At the DFT (PBEsol) level, TaSnC2 in P3m1 (4 + 4 superlattice) shows a density of 9.077 g/cm³, a mean distance to the nearest neighbour of 2.107 Å, a lattice constant a of 3.485 Å, a lattice constant c of 22.52 Å, a mean distance from Ta to its 4 nearest neighbours of 2.095 Å and a mean distance from Sn to its 4 nearest neighbours of 2.161 Å.
According to DFT (PBE), monoclinic ZrTaGe2Si2 in C2, no. 5 ((1,1) superlattice) has a density of 7.993 g/cm³, a mean distance to the nearest neighbour of 2.647 Å, a lattice constant a of 5.068 Å, a lattice constant b of 8.695 Å, a lattice constant c of 5.130 Å and a β of the conventional cell of 119.5 °.
At the DFT (PBEsol) level, Zr2CN in P-6m2 (4 + 4 superlattice) shows a density of 7.040 g/cm³, a mean distance to the nearest neighbour of 2.281 Å, a lattice constant a of 3.223 Å, a lattice constant c of 21.87 Å, a mean distance from N to its 6 nearest neighbours of 2.313 Å and a mean distance from C to its 6 nearest neighbours of 2.305 Å.
According to r2SCAN meta-GGA, tetragonal Rb2Li2SeS in P4mm, no. 99 ((1,1) superlattice) has a density of 3.279 g/cm³, a mean distance to the nearest neighbour of 2.850 Å, a lattice constant a of 4.504 Å, a lattice constant c of 7.386 Å, a mean distance from Se to its 4 nearest neighbours of 2.637 Å and a mean distance from S to its 4 nearest neighbours of 2.578 Å.
When TaB2 (P6/mmm) is measured, the density is 12.5 g/cm³ and a = 3.088 Å (AlB2 type, X-ray diffraction). At the DFT (PBEsol) level, AlB2-type TaB2 shows a density of 12.39 g/cm³, a mean distance to the nearest neighbour of 1.997 Å, a lattice constant a of 3.088 Å, a lattice constant c of 3.288 Å and a mean distance from Ta to its 12 nearest neighbours of 2.425 Å.
According to DFT (PBEsol), tetragonal SnPbGeSi in P-4m2, no. 115 ((2,2) superlattice) has a density of 6.109 g/cm³, a mean distance to the nearest neighbour of 2.646 Å, a lattice constant a of 4.340 Å, a lattice constant c of 12.31 Å, a mean distance from Sn to its 4 nearest neighbours of 2.636 Å and a mean distance from Pb to its 4 nearest neighbours of 2.686 Å.
At the DFT (PBEsol) level, tetragonal K2Cu2MnCdS4 in P-4m2, no. 115 ((1,1) superlattice) shows a density of 4.037 g/cm³, a mean distance to the nearest neighbour of 2.629 Å, a lattice constant a of 3.943 Å, a lattice constant c of 13.25 Å, a mean distance from Mn to its 4 nearest neighbours of 2.396 Å and a mean distance from Cd to its 4 nearest neighbours of 2.509 Å.
At the DFT (PBE) level, monoclinic Mg3In3Ge2 in Pm, no. 6 shows a density of 5.114 g/cm³, a mean distance to the nearest neighbour of 2.880 Å, a lattice constant a of 6.158 Å, a lattice constant b of 4.209 Å, a lattice constant c of 7.272 Å and a β of the conventional cell of 104.2 °.
At the rev-vdW-DF2 level, trigonal Re2SSeTe2 in P3m1, no. 156 shows a density of 9.571 g/cm³, a mean distance to the nearest neighbour of 2.553 Å, a lattice constant a of 3.313 Å, a lattice constant c of 13.48 Å and a mean distance from Re to its 6 nearest neighbours of 2.609 Å.
According to DFT (PBE), rhombohedral NaLiNb2O6 in R3, no. 146 ((1,1) superlattice) has a density of 4.402 g/cm³, a mean distance to the nearest neighbour of 1.960 Å, a lattice constant a of 5.393 Å, a lattice constant c of 14.00 Å, a mean distance from Li to its 6 nearest neighbours of 2.230 Å and a mean distance from Na to its 6 nearest neighbours of 2.424 Å.
According to DFT-LDA, cubic ordered Mo3Si0.5Ge0.5 in Pm-3, no. 200 ((1,1) superlattice) has a density of 9.766 g/cm³, a mean distance to the nearest neighbour of 2.492 Å, a lattice constant a of 4.863 Å, a mean distance from Ge to its 12 nearest neighbours of 2.722 Å and a mean distance from Si to its 12 nearest neighbours of 2.715 Å.
At the DFT (PBEsol) level, Ag2AlGaTe4 in P3m1 (2 + 2 superlattice) shows a density of 5.628 g/cm³, a mean distance to the nearest neighbour of 2.633 Å, a lattice constant a of 4.409 Å, a lattice constant c of 28.84 Å, a mean distance from Al to its 4 nearest neighbours of 2.712 Å and a mean distance from Ga to its 4 nearest neighbours of 2.713 Å.